Simulation summary

| Formula | Symmetry | Case | Theory | Remark | Result |
|---|---|---|---|---|---|
| CaO₆SrTi₂ | Cmcm, #63 | (001) biaxial strain, ε_∥ = +2%, ε_⊥ = 0 | PBE | doubtful | conduction-band effective mass 0.73 m_e |
| AlN | Fm-3m, #225 | (110) biaxial strain, ε_∥ = -4.5%, ε_⊥ = 0 | MEAM (force field) | - | energy relative to the unstrained structure 92.16 meV per atom; average in-plane stress (tensile positive) -43.73 GPa |
| B₃Ru₂ | P6₃/mmc, #194 | +1% equibiaxial strain in (0001) | PET-MAD-S 1.6 (machine-learned potential) | - | energy relative to the unstrained structure 3.560 meV per atom; average in-plane stress (tensile positive) 6.076 GPa |
| CoFe3 | P4/mmm | - | PBEsol | - | DOS near E_F (about ±0.2 eV) 0.668 states/eV per atom; ⟨v_F⟩ 3.036 10⁵ m/s; spin polarization near the Fermi level 5.07 %; maximum local spin moment 2.570 μ_B |